DFT results

formula	system	functional	remark	result
Mo(110) (clean surface)	C atom (bonded to 2 F and C, and to 2 Mo of the surface) of intact adsorbed hexafluorobutadiene, at a coverage of 0.89/nm²	r²SCAN on r²SCAN+rVV10 geometries	at best metastable, as a reacted form is lower	Bader charge of C (ground state) 0.62 e; Bader charge of C (with the core hole, counting its charge) -0.11 e; adsorbate's gain of Bader electrons with the core hole (which overstates the charge transfer) 0.81
BuSH adsorbed on amorphous SiO2 with 4.1 OH per nm²	intact molecule, surface coverage 0.69 nm^-2	r²SCAN+rVV10	this method missed its lab check; one small patch, and a learned potential made the glass; the surface is metastable, as it has a lower form	adsorption energy (negative if bound) -0.94 eV